Simulation summary

| compound | space group | case | functional | average nearest-neighbor distance ⟨dNN⟩ [Å] | average of the 4 shortest interatomic distances from the Al site [Å] |
|---|---|---|---|---|---|
| Al₄As₃P | Amm2 | constrained to the Ga₄PAs₃ lattice | PBE | 2.441 | 2.463 |